Calculated properties

Q: What does GGA-PBEsol give for the (110) surface of TiTcCoSn (F-43m) (8.7 Å film)?
A: The WF is 4.4 eV.

Q: What does HISS give for a nanosheet of As1 Mn1 Se4 (remark: doubtful: this k-mesh is coarse for a metal)?
A: The WF is 5.6 eV.

Task: estimate the HSE result for a slab cut parallel to the (10-10) plane of Al1 Au5 (film thickness ca. 13 Å, Miller–Bravais indices {11-20} in the hexagonal parent, Cu substitution at the outermost Au positions).
Answer: WF 4.6 eV

Task: estimate the r²SCAN result for the (100) face of Co4 Mn1 Ni8 (#12) (slab thickness = 7.8 Å).
Answer: WF 4.4 eV

Q: What does r²SCAN give for the (110) face of Ag1 Ga1 La1 Sc1 (#216) (slab thickness = 10.1 Å)?
A: The WF is 3.1 eV.

Q: What does SOGGA give for the (110) face of Ba1 Ca1 Zn1 (#123) (slab thickness = 5.5 Å)?
A: The WF is 2.6 eV.

Q: What does HSE give for the (10-10) face of Ba1 Ru1 Y3 (#194) (slab thickness = 13.4 Å)?
A: The WF is 2.7 eV.

Task: estimate the TASK result for the (100) face of As1 In2 Sb1 (#129) (slab thickness = 8.5 Å) (remark: doubtful).
Answer: WF 4.3 eV

Q: What does r²SCAN give for the (10-10) face of Au3 Cu1 In2 Sn6 (#164) (slab thickness = 3.8 Å)?
A: The WF is 4.3 eV.

Q: What does r2SCAN+D3(BJ) give for a sheet of In2Sb2Se3Te3 (C2/m) (1 layer) (remark: doubtful)?
A: The WF is 5.5 eV.

Q: What does GGA-PBEsol give for the (11-20) face of Ba2 Pt1 (#166) (slab thickness = 9.0 Å)?
A: The WF is 2.3 eV.

Task: estimate the r²SCAN result for the (101) face of As5 Cu6 Sr2 (#139) (slab thickness = 8.2 Å) (remark: doubtful: the cells may differ in a second way, such as a distortion that only some of them made, so their differences needn't come from the stated change).
Answer: WF 4.5 eV

Q: What does r²SCAN give for the (101) face of Pd5 Rh1 (#123) (slab thickness = 5.3 Å)?
A: The WF is 5.0 eV.

Q: What does r²SCAN give for the (110) surface of Ti4MnRh3 (P4/mmm) (4.2 Å film)?
A: The WF is 4.2 eV.

Q: What does HSE give for a slab cut parallel to the (111) plane of In2 La6 N1 (about 12 Å thick, orientation given in the ordered crystal's axes, with gallium in place of the outermost indium)?
A: The WF is 3.0 eV.

Q: What does HSE give for the (010) face of Co3 Ga2 Mn1 (#65) (slab thickness = 11.9 Å) (remark: doubtful)?
A: The WF is 4.6 eV.

Q: What does rev-vdW-DF2 give for a slab cut parallel to the (010) plane of Hf2 In3 Zr1 (thickness ≈ 13 Å, indexed as {110} in the underlying tetragonal cell, Sn substituted for the outermost In)?
A: The WF is 3.9 eV.

Task: estimate the HSE result for the (100) face of Ge1 Pt8 (#139) (slab thickness = 12.4 Å).
Answer: WF 5.1 eV

Q: What does r²SCAN give for the (010) face of Al2 Ga1 Hf3 Pd1 Rh2 (#38) (slab thickness = 6.2 Å)?
A: The WF is 4.2 eV.

Q: What does r²SCAN give for the (11-20) face of La1 P1 Rh1 (#194) (slab thickness = 8.2 Å)?
A: The WF is 3.5 eV.

Q: What does r²SCAN give for the (101) surface of Hf3Ge2 (P4/mbm) (4.9 Å film)?
A: The WF is 4.2 eV.

Task: estimate the GGA-PBEsol result for the (11-20) surface of InCrO2 (R-3m) (6.0 Å film).
Answer: WF 4.0 eV

Task: estimate the BEEF-vdW result for the (110) face of Au1 Pd3 Zn4 (#123) (slab thickness = 10.2 Å).
Answer: WF 4.8 eV

Q: What does rVV10 give for the (101) face of Sn2 Ta1 (#140) (slab thickness = 10.8 Å)?
A: The WF is 4.5 eV.